In3GaAl2P4As2 (space group Cm) by HSE06 (remark: doubtful: it includes the strain energy of another functional's geometry) -> Ga2AlP2As–In2AlP2As mixing energy (Cm endmembers as reference) -4.258 meV/atom